{"compound": "orthorhombic Ba2OS", "space_group": "No. 31", "method": "r2SCAN+rVV10 shifted to the HSE06 gap", "direct-transition absorption onset at α = 1 × 10⁴ cm⁻¹ [eV]": 3.35, "calculated onset–gap separation (E_onset − E_gap) [eV]": 0.09, "direct-transition absorption onset at α = 10 × 10⁴ cm⁻¹ [eV]": 4.08, "direct contribution to the absorption coefficient at 589 nm [per μm]": 0.00, "limiting efficiency of a 0.5-micrometre-thick solar cell based on the direct absorption spectrum [%]": 1.9}
{"compound": "orthorhombic K3ClF2", "space_group": "No. 71", "method": "r2SCAN+rVV10 shifted to the HSE06 gap", "direct-transition absorption onset at α = 1 × 10⁴ cm⁻¹ [eV]": 6.92, "calculated onset–gap separation (E_onset − E_gap) [eV]": 0.23, "direct-transition absorption onset at α = 10 × 10⁴ cm⁻¹ [eV]": 7.67, "direct contribution to the absorption coefficient at 589 nm [per μm]": 0.00, "limiting efficiency of a 0.5-micrometre-thick solar cell based on the direct absorption spectrum [%]": 0.0}
{"compound": "monoclinic UCeBa2O6", "space_group": "No. 12", "method": "r2SCAN+U shifted to the HSE06 gap", "direct-transition absorption onset at α = 1 × 10⁴ cm⁻¹ [eV]": 3.57, "calculated onset–gap separation (E_onset − E_gap) [eV]": 0.85, "direct-transition absorption onset at α = 10 × 10⁴ cm⁻¹ [eV]": 6.24, "direct contribution to the absorption coefficient at 589 nm [per μm]": 0.00, "limiting efficiency of a 0.5-micrometre-thick solar cell based on the direct absorption spectrum [%]": 1.7}
{"compound": "Ba3Y2WO9", "space_group": "Immm", "method": "r2SCAN shifted to the HSE06 gap", "direct-transition absorption onset at α = 1 × 10⁴ cm⁻¹ [eV]": 3.69, "calculated onset–gap separation (E_onset − E_gap) [eV]": 0.17, "direct-transition absorption onset at α = 10 × 10⁴ cm⁻¹ [eV]": 5.00, "direct contribution to the absorption coefficient at 589 nm [per μm]": 0.00, "limiting efficiency of a 0.5-micrometre-thick solar cell based on the direct absorption spectrum [%]": 0.4}
{"compound": "rhombohedral Al2AuCsBr8", "space_group": "No. 148", "method": "r2SCAN+rVV10 shifted to the HSE06 gap", "direct-transition absorption onset at α = 1 × 10⁴ cm⁻¹ [eV]": 3.72, "calculated onset–gap separation (E_onset − E_gap) [eV]": 0.43, "direct-transition absorption onset at α = 10 × 10⁴ cm⁻¹ [eV]": 4.94, "direct contribution to the absorption coefficient at 589 nm [per μm]": 0.00, "limiting efficiency of a 0.5-micrometre-thick solar cell based on the direct absorption spectrum [%]": 0.4}
{"compound": "tetragonal RhMgLiF6", "space_group": "No. 102", "method": "r2SCAN shifted to the HSE06 gap", "direct-transition absorption onset at α = 1 × 10⁴ cm⁻¹ [eV]": 4.71, "calculated onset–gap separation (E_onset − E_gap) [eV]": 0.18, "direct-transition absorption onset at α = 10 × 10⁴ cm⁻¹ [eV]": 7.73, "direct contribution to the absorption coefficient at 589 nm [per μm]": 0.00, "limiting efficiency of a 0.5-micrometre-thick solar cell based on the direct absorption spectrum [%]": 0.0}
{"compound": "trigonal SnPuKF6", "space_group": "No. 143", "method": "r2SCAN shifted to the HSE06 gap", "direct-transition absorption onset at α = 1 × 10⁴ cm⁻¹ [eV]": 3.65, "calculated onset–gap separation (E_onset − E_gap) [eV]": 0.04, "direct-transition absorption onset at α = 10 × 10⁴ cm⁻¹ [eV]": 7.43, "direct contribution to the absorption coefficient at 589 nm [per μm]": 0.00, "limiting efficiency of a 0.5-micrometre-thick solar cell based on the direct absorption spectrum [%]": 0.2}
{"compound": "monoclinic UGdBa2O6", "space_group": "No. 12", "method": "r2SCAN+U shifted to the HSE06 gap", "direct-transition absorption onset at α = 1 × 10⁴ cm⁻¹ [eV]": 5.33, "calculated onset–gap separation (E_onset − E_gap) [eV]": 1.49, "direct-transition absorption onset at α = 10 × 10⁴ cm⁻¹ [eV]": 5.56, "direct contribution to the absorption coefficient at 589 nm [per μm]": 0.00, "limiting efficiency of a 0.5-micrometre-thick solar cell based on the direct absorption spectrum [%]": 0.0}
{"compound": "monoclinic ZrMnCa2O6", "space_group": "No. 14", "method": "r2SCAN+U shifted to the HSE06 gap", "direct-transition absorption onset at α = 1 × 10⁴ cm⁻¹ [eV]": 3.73, "calculated onset–gap separation (E_onset − E_gap) [eV]": 0.06, "direct-transition absorption onset at α = 10 × 10⁴ cm⁻¹ [eV]": 3.89, "direct contribution to the absorption coefficient at 589 nm [per μm]": 0.00, "limiting efficiency of a 0.5-micrometre-thick solar cell based on the direct absorption spectrum [%]": 0.5}
{"compound": "tetragonal SmPS4", "space_group": "No. 142", "method": "r2SCAN shifted to the HSE06 gap", "remark": "4f levels left out", "direct-transition absorption onset at α = 1 × 10⁴ cm⁻¹ [eV]": 3.30, "calculated onset–gap separation (E_onset − E_gap) [eV]": 0.04, "direct-transition absorption onset at α = 10 × 10⁴ cm⁻¹ [eV]": 4.06, "direct contribution to the absorption coefficient at 589 nm [per μm]": 0.00, "limiting efficiency of a 0.5-micrometre-thick solar cell based on the direct absorption spectrum [%]": 2.1}
{"compound": "chalcopyrite MgSiN2", "space_group": "I-42d", "method": "r2SCAN shifted to the HSE06 gap", "direct-transition absorption onset at α = 1 × 10⁴ cm⁻¹ [eV]": 5.78, "calculated onset–gap separation (E_onset − E_gap) [eV]": 1.03, "direct-transition absorption onset at α = 10 × 10⁴ cm⁻¹ [eV]": 5.98, "direct contribution to the absorption coefficient at 589 nm [per μm]": 0.00, "limiting efficiency of a 0.5-micrometre-thick solar cell based on the direct absorption spectrum [%]": 0.0}
{"compound": "monoclinic FeMgCa2Si4O12", "space_group": "No. 5", "method": "r2SCAN+U shifted to the HSE06 gap", "direct-transition absorption onset at α = 1 × 10⁴ cm⁻¹ [eV]": 5.51, "calculated onset–gap separation (E_onset − E_gap) [eV]": 1.67, "direct-transition absorption onset at α = 10 × 10⁴ cm⁻¹ [eV]": 6.98, "direct contribution to the absorption coefficient at 589 nm [per μm]": 0.00, "limiting efficiency of a 0.5-micrometre-thick solar cell based on the direct absorption spectrum [%]": 0.0}
{"compound": "triclinic Ti3MgLa2Sr2O12", "space_group": "No. 1", "method": "r2SCAN shifted to the HSE06 gap", "direct-transition absorption onset at α = 1 × 10⁴ cm⁻¹ [eV]": 4.21, "calculated onset–gap separation (E_onset − E_gap) [eV]": 0.55, "direct-transition absorption onset at α = 10 × 10⁴ cm⁻¹ [eV]": 4.57, "direct contribution to the absorption coefficient at 589 nm [per μm]": 0.00, "limiting efficiency of a 0.5-micrometre-thick solar cell based on the direct absorption spectrum [%]": 0.1}
{"compound": "monoclinic LaAgKCl5", "space_group": "No. 15", "method": "r2SCAN+rVV10 shifted to the HSE06 gap", "direct-transition absorption onset at α = 1 × 10⁴ cm⁻¹ [eV]": 5.09, "calculated onset–gap separation (E_onset − E_gap) [eV]": 0.05, "direct-transition absorption onset at α = 10 × 10⁴ cm⁻¹ [eV]": 5.29, "direct contribution to the absorption coefficient at 589 nm [per μm]": 0.00, "limiting efficiency of a 0.5-micrometre-thick solar cell based on the direct absorption spectrum [%]": 0.0}
{"compound": "tetragonal NpRb2F8", "space_group": "No. 139", "method": "r2SCAN shifted to the HSE06 gap", "direct-transition absorption onset at α = 1 × 10⁴ cm⁻¹ [eV]": 4.90, "calculated onset–gap separation (E_onset − E_gap) [eV]": 1.64, "direct-transition absorption onset at α = 10 × 10⁴ cm⁻¹ [eV]": 4.96, "direct contribution to the absorption coefficient at 589 nm [per μm]": 0.00, "limiting efficiency of a 0.5-micrometre-thick solar cell based on the direct absorption spectrum [%]": 0.1}
{"compound": "monoclinic HgN2F2", "space_group": "No. 12", "method": "r2SCAN+rVV10 shifted to the HSE06 gap", "direct-transition absorption onset at α = 1 × 10⁴ cm⁻¹ [eV]": 4.52, "calculated onset–gap separation (E_onset − E_gap) [eV]": 0.63, "direct-transition absorption onset at α = 10 × 10⁴ cm⁻¹ [eV]": 5.90, "direct contribution to the absorption coefficient at 589 nm [per μm]": 0.00, "limiting efficiency of a 0.5-micrometre-thick solar cell based on the direct absorption spectrum [%]": 0.0}
{"compound": "tetragonal NpNa2Br6", "space_group": "No. 136", "method": "r2SCAN+rVV10 shifted to the HSE06 gap", "direct-transition absorption onset at α = 1 × 10⁴ cm⁻¹ [eV]": 3.06, "calculated onset–gap separation (E_onset − E_gap) [eV]": 0.29, "direct-transition absorption onset at α = 10 × 10⁴ cm⁻¹ [eV]": 4.03, "direct contribution to the absorption coefficient at 589 nm [per μm]": 0.00, "limiting efficiency of a 0.5-micrometre-thick solar cell based on the direct absorption spectrum [%]": 3.3}
{"compound": "monoclinic C12H6F6N2O", "space_group": "No. 15", "method": "r2SCAN+rVV10 shifted to the HSE06 gap", "direct-transition absorption onset at α = 1 × 10⁴ cm⁻¹ [eV]": 4.62, "calculated onset–gap separation (E_onset − E_gap) [eV]": 0.03, "direct-transition absorption onset at α = 10 × 10⁴ cm⁻¹ [eV]": 5.01, "direct contribution to the absorption coefficient at 589 nm [per μm]": 0.00, "limiting efficiency of a 0.5-micrometre-thick solar cell based on the direct absorption spectrum [%]": 0.0}
{"compound": "ZnFe2F6", "space_group": "P21/c", "method": "r2SCAN+U shifted to the HSE06 gap", "direct-transition absorption onset at α = 1 × 10⁴ cm⁻¹ [eV]": 5.98, "calculated onset–gap separation (E_onset − E_gap) [eV]": 2.69, "direct-transition absorption onset at α = 10 × 10⁴ cm⁻¹ [eV]": 6.43, "direct contribution to the absorption coefficient at 589 nm [per μm]": 0.00, "limiting efficiency of a 0.5-micrometre-thick solar cell based on the direct absorption spectrum [%]": 0.0}
{"compound": "Na2CaF4", "space_group": "I41/amd", "method": "r2SCAN shifted to the HSE06 gap", "direct-transition absorption onset at α = 1 × 10⁴ cm⁻¹ [eV]": 8.92, "calculated onset–gap separation (E_onset − E_gap) [eV]": 0.03, "direct-transition absorption onset at α = 10 × 10⁴ cm⁻¹ [eV]": 9.56, "direct contribution to the absorption coefficient at 589 nm [per μm]": 0.00, "limiting efficiency of a 0.5-micrometre-thick solar cell based on the direct absorption spectrum [%]": 0.0}
{"compound": "rhombohedral GaScNa2Cs4F12", "space_group": "No. 166", "method": "r2SCAN shifted to the HSE06 gap", "direct-transition absorption onset at α = 1 × 10⁴ cm⁻¹ [eV]": 9.11, "calculated onset–gap separation (E_onset − E_gap) [eV]": 0.19, "direct-transition absorption onset at α = 10 × 10⁴ cm⁻¹ [eV]": 9.36, "direct contribution to the absorption coefficient at 589 nm [per μm]": 0.00, "limiting efficiency of a 0.5-micrometre-thick solar cell based on the direct absorption spectrum [%]": 0.0}
{"compound": "hexagonal ScFeO3", "space_group": "No. 194", "method": "r2SCAN+U shifted to the HSE06 gap", "direct-transition absorption onset at α = 1 × 10⁴ cm⁻¹ [eV]": 3.20, "calculated onset–gap separation (E_onset − E_gap) [eV]": 0.16, "direct-transition absorption onset at α = 10 × 10⁴ cm⁻¹ [eV]": 4.38, "direct contribution to the absorption coefficient at 589 nm [per μm]": 0.00, "limiting efficiency of a 0.5-micrometre-thick solar cell based on the direct absorption spectrum [%]": 2.6}
{"compound": "monoclinic PuCe2Na3S6", "space_group": "No. 12", "method": "r2SCAN shifted to the HSE06 gap", "direct-transition absorption onset at α = 1 × 10⁴ cm⁻¹ [eV]": 2.82, "calculated onset–gap separation (E_onset − E_gap) [eV]": 0.00, "direct-transition absorption onset at α = 10 × 10⁴ cm⁻¹ [eV]": 4.60, "direct contribution to the absorption coefficient at 589 nm [per μm]": 0.00, "limiting efficiency of a 0.5-micrometre-thick solar cell based on the direct absorption spectrum [%]": 4.0}
{"compound": "monoclinic Hg2VO7As", "space_group": "No. 8", "method": "r2SCAN shifted to the HSE06 gap", "direct-transition absorption onset at α = 1 × 10⁴ cm⁻¹ [eV]": 3.74, "calculated onset–gap separation (E_onset − E_gap) [eV]": 0.74, "direct-transition absorption onset at α = 10 × 10⁴ cm⁻¹ [eV]": 4.02, "direct contribution to the absorption coefficient at 589 nm [per μm]": 0.00, "limiting efficiency of a 0.5-micrometre-thick solar cell based on the direct absorption spectrum [%]": 0.3}